Simulation summary

1. Ag2Au6Ca3Sr in F222: PET-OMat-S (machine-learned potential) (remark: doubtful: the cell and its end members may not have kept one structure) energy of mixing from Sr2Au3Ag and Ca2Au3Ag in the Fmmm structure 5.436 meV/atom